When CaFe3O4 [Pm-3m] is calculated with RPA@r2SCAN (remark: doubtful: the cell and its end members may not have kept one structure), the ΔH_mix relative to CaO (Fm-3m) and FeO (Fm-3m) is 104.9 meV atom⁻¹.